First-principles data

| Compound | Symmetry | Case | Method | Remark | Isotropic ²⁵Mg hyperfine coupling a [MHz] | Axial ²⁵Mg hyperfine coupling b (A∥ = a + 2b) [MHz] |
|---|---|---|---|---|---|---|
| magnesium oxide | Fm-3m, No. 225 | substitutional zirconium impurity at the magnesium site (ZrMg), charge 0, spin 1, about D4h symmetry, nucleus: Mg with 6 O at 2.10 to 2.13 Å, 3.0 Å from the atom with the most spin, mean of 8 alike | r2SCAN on HSE06 geometries | the isotropic part lacks core polarization | 0.55 | -0.19 |